Q: What does r2SCAN+rVV10 give for a surface Mo atom (bonded to 10 Mo, and to I of the adsorbate; level with the adsorbate-free surface's top heavy atom; one of 9 alike) beside reacted SiI4 (split into Si (on Mo) and 4 × I (on Mo)) on bare Mo(110) (coverage 0.89 per nm²) (remark: other products may be lower)?
A: The minimum Mo–Mo bond length is 2.65 angstrom, the longest Mo-Mo bond distance is 3.16 angstrom and the Mo–I(ads) bond length is 2.82 angstrom.